Computed values

In2GaP2As in I-4m2, +3% biaxial strain in the (001) plane by WC (remark: doubtful: the gap is so narrow that the bands may be crossed or inverted) -> theoretical band gap 0.14 eV
HfRh<sub>9</sub>V<sub>2</sub> in P-3m1 by LDA -> theoretical band gap 0.00 eV
SSe<sub>2</sub>Y<sub>2</sub> in Immm, +1.5% equibiaxial strain in (100) by HSE06 -> theoretical band gap 1.95 eV
beta-cristobalite O<sub>2</sub>Si in I-42d, sheared by +1.2% between the [110] and [001] axes by HSE06 -> theoretical band gap 7.70 eV; vs measured: unstrained O2Si (phase not stated): band gap = 9.0 eV (indirect)
CsTlO2 in R3m by HSE06 -> theoretical band gap 2.11 eV
CoPtW in Imm2, [010] axis strained uniaxially by -1% by r2SCAN -> theoretical band gap 0.00 eV
I<sub>6</sub>K<sub>2</sub>RbY in R-3 by HSE06 -> theoretical band gap 4.61 eV
B2NP in Pmc21, +1.2% biaxial strain in the (001) plane by r²SCAN0 -> theoretical band gap 2.71 eV